| compound | space group | system | method | remark | electron affinity [eV] | measured |
|---|---|---|---|---|---|---|
| K2CdZnBi2(11-20) slab | P-6m2 | 7.2 Å thick film | GGA-PBE | - | 3.46 | - |
| BiSbSeTe2 | R3m | sheet, 1 layer | PBE+D3(BJ) | doubtful | 4.13 | - |
| monoclinic HfO2 | P21/c | (010) surface, 7.7 Å film | DFT-LDA | - | 1.62 | HfO2 (phase not stated): electron affinity = 2.5 eV |
| cubic BAs(110) slab | - | 8.5 Å thick film | PBEsol+D3 | - | 4.64 | - |